DFT results

| crystal | space group | functional | remark | enthalpy of mixing ΔH_mix from the Pca21 end members AuAsS and AuAsSe [meV per atom] |
|---|---|---|---|---|
| Au4As4SeS3 | P1, no. 1 | SevenNet-l3i5 (machine-learned potential) | doubtful: it includes the strain energy of another functional's geometry | 0.787 |